First-principles data

Mn2OCl2 (space group I4/mmm) | r²SCAN+U | energy of formation -1.6 eV/atom
LaMnFeP2 (space group I-4m2) | DFT-r2SCAN | largest atomic moment 3.09 μB | magnetisation 0.00 T | size of the spin polarisation at Fermi level 0.0 %